Calculated properties

Sr6AsN in C2/m, -3% [100] uniaxial strain | LDA (remark: without LO-TO splitting) | highest zone-center phonon frequency 335 cm-1
RbSnH in Ama2, same cell size and shape as KSnH | HSE06 (remark: without LO-TO splitting) | highest zone-center phonon frequency 1589 cm-1
TaPd in P4/nmm, +0.8% [100] uniaxial strain | EAM (force field) (remark: without LO-TO splitting) | highest zone-center phonon frequency 162 cm-1
Mg3Pt3Ge in R-3m | HSE06 (remark: without LO-TO splitting) | highest zone-center phonon frequency 349 cm-1
GaAlB2N4 in Amm2 | optB86b-vdW (remark: without LO-TO splitting) | highest zone-center phonon frequency 931 cm-1
Pd8Te in I4/mmm, ε = +2% along [001], all other strain components zero | r2SCAN (remark: without LO-TO splitting) | highest zone-center phonon frequency 177 cm-1
Hf2Cr3Mn in R-3m | HISS (remark: without LO-TO splitting) | highest zone-center phonon frequency 352 cm-1
V2MoRu in P4/mmm | LDA (remark: without LO-TO splitting) | highest zone-center phonon frequency 305 cm-1
open-framework silicon (Si24), +1.6% [010] uniaxial strain | r2SCAN (remark: without LO-TO splitting) | highest zone-center phonon frequency 524 cm-1; vs lab value: unstrained Si (diamond, Fd-3m): highest zone-centre phonon = 15.56 THz (Raman spectroscopy)
layered hexagonal MgMoN2, -1% [0001] uniaxial strain | r2SCAN (remark: without LO-TO splitting) | highest zone-center phonon frequency 803 cm-1
Cd2GeSiAs4 in I-4, external pressure of 6 GPa | PET-OMAD-S (machine-learned potential) (remark: without LO-TO splitting) | highest zone-center phonon frequency 413 cm-1
GeSiC in Imm2, +3% [100] uniaxial strain | PET-OMAD-S (machine-learned potential) (remark: without LO-TO splitting) | highest zone-center phonon frequency 650 cm-1